Calculated properties

| compound | space group | system | theory | remark | result |
|---|---|---|---|---|---|
| NaLaMgWO6 | C2/m, #12 | - | MPB, on r2SCAN with the gap of HSE06 | - | minimum center-to-center spacing of two waveguides at a wavelength of 450 nm 719 nm |
| cubic SrSnO3 | Pm-3m | - | MPB, on r2SCAN with the gap of HSE06 | - | minimum center-to-center spacing of two waveguides at a wavelength of 450 nm 914 nm |
| Ra3MoO6 | Fm-3m, #225 | - | MPB, on r2SCAN with the gap of HSE06 | - | minimum center-to-center spacing of two waveguides at a wavelength of 450 nm 657 nm |
| InAl7N8 | Cm | - | MPB, on r2SCAN with the gap of HSE06 | - | minimum center-to-center spacing of two waveguides at a wavelength of 450 nm 724 nm |
| YO(OH) | P21/m | - | MPB, on r2SCAN with the gap of HSE06 | - | minimum center-to-center spacing of two waveguides at a wavelength of 450 nm 1019 nm |
| cubic strontium titanate | - | - | MPB, on r2SCAN with the gap of HSE06 | - | minimum center-to-center spacing of two waveguides at a wavelength of 450 nm 585 nm |
| scandium niobate | Cmcm, #63 | - | MPB, on r2SCAN with the gap of HSE06 | - | minimum center-to-center spacing of two waveguides at a wavelength of 450 nm 588 nm |
| strontium zinc tantalate | P-3m1, #164 | - | MPB, on r2SCAN with the gap of HSE06 | - | minimum center-to-center spacing of two waveguides at a wavelength of 450 nm 791 nm |
| ZrSnO4 | Cmmm | - | MPB, on r2SCAN with the gap of HSE06 | - | minimum center-to-center spacing of two waveguides at a wavelength of 450 nm 752 nm |
| Sr3ZnNb2O9 | P-3m1 | - | MPB, on r2SCAN with the gap of HSE06 | - | minimum center-to-center spacing of two waveguides at a wavelength of 450 nm 715 nm |
| cubic double perovskite lead magnesium tungstate | - | gap: HSE06, wavelength: 450, height: 90 | an index that was given by hand | with an index that was given by hand | minimum center-to-center spacing of two waveguides at a wavelength of 450 nm 463 nm; highest principal refractive index n_max (450 nm) 2.75 |
| Ba2LaTaO6 | C2/m | - | MPB, on r2SCAN with the gap of HSE06 | - | minimum center-to-center spacing of two waveguides at a wavelength of 450 nm 767 nm |